Calculated properties

crystal, system, functional, remark, result
the reaction NH3* + O* → NH2* + OH* on Ru(10-15) precovered with 8.9 O per nm², 1.35 nm² cell, harmonic transition-state theory on r²SCAN+rVV10//rev-vdW-DF2, "the same calculation in rev-vdW-DF2 missed its lab check on clean surfaces' barriers; the layer rearranges into a higher form than its reference, and a lower one may exist; the search may have missed a lower arrangement of the layer", "log10 of the forward rate constant in s⁻¹ at 200 °C, per site at unit coverages 1.3; log10 of the forward rate constant in s⁻¹ at 300 °C, per site at unit coverages 3.4; log10 of the forward rate constant in s⁻¹ at 400 °C, per site at unit coverages 4.9; log10 of the reverse rate constant in s⁻¹ at 300 °C, per site at unit coverages 4.0"
CH2NH2* → CH2NH* + H* on Mo(110), -, harmonic transition-state theory on optB88-vdW//rev-vdW-DF2, the same calculation in rev-vdW-DF2 missed its lab check on barriers, "decadic logarithm of the forward rate coefficient in s⁻¹ at 200 °C 4.4; decadic logarithm of the forward rate coefficient in s⁻¹ at 300 °C 5.9; decadic logarithm of the forward rate coefficient in s⁻¹ at 400 °C 6.9; log10 of the reverse rate constant in s⁻¹ at 300 °C, per site at unit coverages -2.4"